Simulation summary

With r²SCAN, we obtain for a (103)-oriented BeFe2 surface in No. 140 an electron work function of 4.13 eV.
With r2SCAN+rVV10, we obtain for CrO5P in No. 62 an incompressibility of 50 GPa.
Calculations on AsCuGeTe in No. 24 (temperature: 300) with Boltzmann equation in the hybrid HSE06 yield a direction-averaged lattice thermal conductivity κ_lat at 300 K from the HSE06 phonon BTE of 7.37 W m⁻¹ K⁻¹, a LTC in the most thermally resistive direction at 300 K from the phonon Boltzmann equation at the HSE06 level of 7.00 W m⁻¹ K⁻¹, a lattice thermal conductivity anisotropy ratio κ_max/κ_min at 300 K (BTE, HSE06) of 1.12, a mode-averaged relative phonon linewidth ⟨Γ/ω⟩ (HSE06 + BTE, 300 K) of 1.33 % and a coherence fraction κ_C/κ_L at 300 K (HSE06, BTE) of 1.27 %.
With GGA-PBEsol, we obtain for AlSc2 in No. 194 a full-QHA α_V/3 at 300 K (PBEsol) of 11.4 ×10⁻⁶ K⁻¹ and a proportion of the positive thermal expansion contribution cancelled by negative-Grüneisen phonons at 300 K in PBEsol of 0.00 %.
With AMSET (on r2SCAN's bands), we obtain for β-germanium diselenide an electron drift mobility in the photodiode of 19.5 cm²/(V s) and a hole drift mobility in the photodiode of 9.6 cm²/(V s).
Calculations on Cd3SeTe2 in No. 9 (temperature: 600, carriers: holes, doping: 19) with r2SCAN's bands with HSE06's correction to the gap (with spin-orbit coupling) yield a calculated E_g (with SOC) of 1.26 eV.
Calculations on Al2Ge2MgO8 in No. 2 with r2SCAN+rVV10 yield a largest longitudinal-mode acousto-optic figure of merit of 0.78 10⁻¹⁵ s³/kg, a maximum n⁷p²/(ρv) for Brillouin scattering of 34.4 10⁻⁹ m² s/kg, a pressure coefficient of the mean refractive index of 2.24 10⁻³ per GPa and a maximum stress-optic constant C of 5.37 per TPa.
Calculations on Ba4In2O7 in No. 14 with HSE yield a calculated E_g (direct) of 3.73 eV.
With PBE0, we obtain for X2-scandium oxyorthosilicate in No. 15 a calculated E_g (direct) of 7.23 eV, a density of 3.50 g cm⁻³ and an energy relative to the most stable decomposition products of 15 meV per atom. In the lab, it shows a density of 3.52 g/cm³ (monoclinic C2/c, single crystal).
With HSE, we obtain for CuGeSe7Y3 in No. 173 a calculated electronic band gap of 2.07 eV.
Calculations on Si2Te in No. 63 (temperature: 300, grain: 1) with Boltzmann equation in r2SCAN+rVV10 (remark: without scattering by electrons) yield a direction-averaged lattice contribution to the thermal conductivity at 300 K from Boltzmann transport theory at the r2SCAN level of 14.82 W m⁻¹ K⁻¹, a lattice contribution to the thermal conductivity along the least conducting axis at 300 K, calculated by solving the BTE with the r²SCAN functional of 1.30 W m⁻¹ K⁻¹, an anisotropy factor κ_lat(max)/κ_lat(min) at T = 300 K from the BTE with the r2SCAN meta-GGA of 19.46 and an isotropically averaged lattice contribution to the thermal conductivity at 300 K for a crystallite size of 1 nm (Boltzmann equation, r2SCAN functional) of 0.698 W m⁻¹ K⁻¹.
Calculations on a (10-14)-oriented C2TaTi surface in No. 166 with r²SCAN yield a γ_surf of 1.70 J m⁻².
Calculations on Ba5Pa3O12 in P21/c with r²SCAN yield a density of 7.21 g cm⁻³, an energy relative to the most stable decomposition products of 11 meV per atom, a crystal binding energy relative to isolated atoms of 6.66 eV atom⁻¹ and a N(E_F) of 0.71 per eV per atom.
Calculations on GeHLaZn in No. 156 with HSE yield a smallest vertical energy difference, up to 5 eV, between the electron band and the next band near the conduction band edge in HSE06 of 1.30 eV.
With r2SCAN, at 300 K with vibrations, we obtain for Pr4CoNi in Pmc21 a r2SCAN volume at 300 K including vibrational effects of 26.63 A^3/atom.
Calculations on I3La4Sb2 in No. 164 with r2SCAN+rVV10 yield a calculated electronic band gap of 0.00 eV.